First-principles data

CdPPd5 (P4/mmm, No. 123), structure optimized with r2SCAN | HSE | average Fermi velocity: 8.03 ×10⁵ m/s
LaRuSi (P4/nmm, No. 129), structure optimized with r2SCAN | HSE | average Fermi velocity: 4.65 ×10⁵ m/s
SnNbS2 (P63/mmc), r2SCAN structure | GGA-PBEsol | average Fermi velocity: 8.71 ×10⁵ m/s
AlB2-type BaGa2, structure optimized with r2SCAN | LAK | average Fermi velocity: 4.50 ×10⁵ m/s